Calculated properties

## Mn3CoLi2O8 (space group R-3m)
DFT (PBE) results
density: 4.519 g/cm³
mean distance to the nearest neighbour: 1.930 Å
lattice constant a: 5.737 Å
lattice constant c: 14.14 Å
mean distance from the Co site to its 6 nearest neighbours: 1.936 Å